Computed values

With PBEsol at r2SCAN's lattice, we obtain for the Si(La)–N(O) center in hexagonal lanthanum oxide (defect charge +3, O site with CN = 4, C1 point symmetry) a bond length N-O (at the defect) of 1.362 Å and a mean distance from Si to 3 O neighbours (for the defect's Si) of 1.652 Å.
With PBEsol at r2SCAN's lattice, we obtain for the Ti(In)–N(O) center in cubic indium oxide (q = +3, point group C1) a bond length N-O (at the defect) of 1.349 Å.